| crystal | system | method | m(WF) within the atomic spheres at t = 16.26 fs [μ_B] | m(WF) within the atomic spheres at t = 33.6 fs [μ_B] | m(WF) within the atomic spheres at t = 51.79 fs [μ_B] | m(WF) within the atomic spheres at t = 72.48 fs [μ_B] | m(WF) within the atomic spheres at t = 98.46 fs [μ_B] | m(WF) within the atomic spheres at t = 131.09 fs [μ_B] |
|---|---|---|---|---|---|---|---|---|
| tungsten (110) (clean starting surface, added fluorine coverage 1.2 nm⁻²) | recoil ejection of WF from the surface, kick along the outward normal to the group WF as a whole with ligands that it shared with its neighbours, which has 10 W-W and 1 F-W bonds to the surface and whose W lies 1.62 Å below the highest atom, 0.85 nm² cell at 0 K, one trajectory after a recoil of 11.43 eV | r2SCAN molecular dynamics | 0.00 | 0.00 | 0.00 | 2.55 | 2.97 | 3.54 |